{"formula": "YZrRu2", "sg": "P4/mmm, #123", "case": "dilute Co dopant", "xc": "DFT (PBEsol)", "enthalpy of solution of Co substituting for Ru [eV]": 0.16, "solution energy of Co on the Ru site at saturation [eV]": 0.31, "Co_Ru defect relaxation volume ΔV_rel [Å3]": -1.9}